Calculated properties

| Formula | System | Functional | Remark | Result |
|---|---|---|---|---|
| N-Si2 dangling bond near the polar GaN/Si3N4 interfaces | 2.4 Å into the amorphous Si3N4 from interface 2, the N face, (000-1), of GaN against Si3N4, total charge 0, reaction: N• + H2 → N-H + H | LC-ωPBE + transition-state theory with a kT/h prefactor | one path at one site in one model; the released atom ends up bonded, not free; not checked against measurements | common logarithm of the forward rate coefficient in s⁻¹, with zero-point correction, at 125 °C 1.7; common logarithm of the forward rate coefficient in s⁻¹, with zero-point correction, at 400 °C 6.5 |
| dangling bond on an N atom bonded to two Si atoms close to the interface of nitrided SiO2 with Si(001) | 1.9 Å into the amorphous SiO2 from interface 2, total charge -1, reaction: N-H + H in a bond of the channel → bare N + H2 | r2SCAN + transition-state theory with a kT/h prefactor | one path at one site in one model; the bonds that change differ from those named; not checked against measurements | common logarithm of the forward rate coefficient in s⁻¹, with zero-point correction, at 125 °C 0.0; common logarithm of the forward rate coefficient in s⁻¹, with zero-point correction, at 400 °C 5.5 |
| Si dangling bond back-bonded to two O atoms and one Si atom near the SiO2/Si0.75Ge0.25(110) interface (Si0.75Ge0.25 strained to Si) | 1.4 Å into the amorphous SiO2 from interface 1, total charge 0, reaction: Si-H → bare Si + H on a nearby anion | HISS + transition-state theory with a kT/h prefactor | one path at one site in one model; the same calculation in HSE06 missed its lab check | common logarithm of the forward rate coefficient in s⁻¹, with zero-point correction, at 125 °C -33.4; common logarithm of the forward rate coefficient in s⁻¹, with zero-point correction, at 400 °C -14.3; log10 of the ZPE-corrected reverse rate constant in s⁻¹ at 125 °C 2.2; log10 of the ZPE-corrected reverse rate constant in s⁻¹ at 400 °C 6.8 |
| regular Si-O bond near the interface of Al2O3 on Si(001) | 0.0 Å into the Si from interface 1, the upper (001) face of Si against Al2O3, total charge 0, reaction: Si-O + H2O → Si-OH + H-O | HISS + transition-state theory with a kT/h prefactor | one path at one site in one model; the bonds that change differ from those named; not checked against measurements | common logarithm of the forward rate coefficient in s⁻¹, with zero-point correction, at 125 °C -15.3; common logarithm of the forward rate coefficient in s⁻¹, with zero-point correction, at 400 °C -3.5; log10 of the ZPE-corrected reverse rate constant in s⁻¹ at 125 °C 0.7; log10 of the ZPE-corrected reverse rate constant in s⁻¹ at 400 °C 5.9 |
| C dangling bond back-bonded to three Si atoms near the interface of SiO2 on the polar (0001) and (000-1) faces of 4H-SiC | 0.8 Å into the 4H-SiC from interface 2, the C face, (000-1), of 4H-SiC against SiO2, total charge 0, reaction: C-H + HCl → C-Cl + H2 | r2SCAN + transition-state theory with a kT/h prefactor | one path at one site in one model; not checked against measurements | common logarithm of the forward rate coefficient in s⁻¹, with zero-point correction, at 125 °C -64.5; common logarithm of the forward rate coefficient in s⁻¹, with zero-point correction, at 400 °C -32.6; log10 of the ZPE-corrected reverse rate constant in s⁻¹ at 125 °C -36.0; log10 of the ZPE-corrected reverse rate constant in s⁻¹ at 400 °C -15.8 |
| dangling bond on an As atom bonded to one Al, one Ga and one In, near the interface of Al2O3 with As-terminated In0.5Ga0.5As(001) | 1.0 Å into the In0.5Ga0.5As from interface 2, the lower As-terminated (001) face of In0.5Ga0.5As against Al2O3, total charge 0, reaction: As• + NH3 → As-NH2 + H | r2SCAN + transition-state theory with a kT/h prefactor | one path at one site in one model; the bonds that change differ from those named; the released atom ends up bonded, not free; not checked against measurements | common logarithm of the forward rate coefficient in s⁻¹, with zero-point correction, at 125 °C 3.3; common logarithm of the forward rate coefficient in s⁻¹, with zero-point correction, at 400 °C 7.5; log10 of the ZPE-corrected reverse rate constant in s⁻¹ at 125 °C -3.0; log10 of the ZPE-corrected reverse rate constant in s⁻¹ at 400 °C 3.7 |
| an O vacancy near the interface of amorphous SiO2 on amorphous InGaZnO4 (model 2) | 5.4 Å into the amorphous SiO2 from interface 1, total charge 0, reaction: Si-Si + HF → Si-F + H-Si | RPBE + transition-state theory with a kT/h prefactor | one path at one site in one model; not checked against measurements | common logarithm of the forward rate coefficient in s⁻¹, with zero-point correction, at 125 °C -9.1; common logarithm of the forward rate coefficient in s⁻¹, with zero-point correction, at 400 °C 0.1; log10 of the ZPE-corrected reverse rate constant in s⁻¹ at 125 °C -14.4; log10 of the ZPE-corrected reverse rate constant in s⁻¹ at 400 °C -3.0 |
| a Si dangling bond (backed by two Si and one O) near the interface of HfO2/SiO2 on Si(001) | 0.5 Å into the Si from interface 4, the lower (001) face of Si against SiO2, total charge 0, reaction: Si-H + H2S → Si-SH + H2 | RPBE + transition-state theory with a kT/h prefactor | one path at one site in one model; not checked against measurements | common logarithm of the forward rate coefficient in s⁻¹, with zero-point correction, at 125 °C -4.5; common logarithm of the forward rate coefficient in s⁻¹, with zero-point correction, at 400 °C 2.8 |
| near-interface regular Al–O bond, a-Al2O3 on a-InGaZn4O7 | 1.3 Å into the amorphous Al2O3 from interface 2, total charge 0, reaction: among the atoms of Al-O + HF, a step that breaks Ga-O, In-O, Zn-F, Zn-O, O-Al, O-H, Al-O and Al-O and forms In-O, Zn-O, O-Al, O-H, O-Al, Al-O, Al-F and Al-F | r2SCAN + transition-state theory with a kT/h prefactor | one path at one site in one model; a more direct path may be much lower; more than one step, with one saddle converged; not checked against measurements | common logarithm of the forward rate coefficient in s⁻¹, with zero-point correction, at 125 °C -9.6; common logarithm of the forward rate coefficient in s⁻¹, with zero-point correction, at 400 °C -0.2; log10 of the ZPE-corrected reverse rate constant in s⁻¹ at 125 °C -4.2; log10 of the ZPE-corrected reverse rate constant in s⁻¹ at 400 °C 3.0 |
| a Ge dangling bond (backed by three Ge) near the interface of GeO2 on Ge(001) | 1.5 Å into the Ge from interface 2, total charge +1, reaction: Ge-H + H on an anion → bare Ge + H2 | HISS + transition-state theory with a kT/h prefactor | one path at one site in one model; the reactants have a lower arrangement; not checked against measurements | common logarithm of the forward rate coefficient in s⁻¹, with zero-point correction, at 125 °C 2.3; common logarithm of the forward rate coefficient in s⁻¹, with zero-point correction, at 400 °C 6.8 |
| regular Si-Si bonding site near the interface of Si(001) with Si4O5N2 | 1.0 Å into the Si from interface 1, total charge 0, reaction: among the atoms of Si-Si + HCl, a step that breaks Si-Si and Cl-H and forms Si-H, Si-Cl and Si-H | r2SCAN+rVV10 + transition-state theory with a kT/h prefactor | one path at one site in one model; a more direct path may be much lower; not checked against measurements | common logarithm of the forward rate coefficient in s⁻¹, with zero-point correction, at 125 °C 1.1; common logarithm of the forward rate coefficient in s⁻¹, with zero-point correction, at 400 °C 6.1; log10 of the ZPE-corrected reverse rate constant in s⁻¹ at 125 °C 3.6; log10 of the ZPE-corrected reverse rate constant in s⁻¹ at 400 °C 7.7 |
| Ge2O≡Si• center near the interface of HfO2/SiO2 with Si0.75Ge0.25(001) coherently strained to Si | 0.4 Å into the Si0.75Ge0.25 from interface 4, the lower (001) face of Si0.75Ge0.25 against SiO2, total charge 0, reaction: Si• + H2O → Si-OH + H | RPBE + transition-state theory with a kT/h prefactor | one path at one site in one model; the released atom ends up bonded, not free; not checked against measurements | common logarithm of the forward rate coefficient in s⁻¹, with zero-point correction, at 125 °C -5.6; common logarithm of the forward rate coefficient in s⁻¹, with zero-point correction, at 400 °C 2.2 |